Calculated properties

Pb3ZrHfTiO9 (space group Pm) | PBEsol | mean distance from Ti to its 5 nearest neighbours 1.964 Å | mean distance from Hf to its 5 nearest neighbours 2.052 Å
GaAl2P2N (space group Imm2), (100) surface, 9.0 Å film | PBEsol | calculated band gap 0.8 eV